Calculated properties

With v2-sregTM, we obtain for a La dopant on a Ta site (La_Ta) in MAX-phase Ta2GaC (1 in 16) a mean density of states in a window of roughly ±0.4 eV centred on E_F of 0.370 states/eV per atom.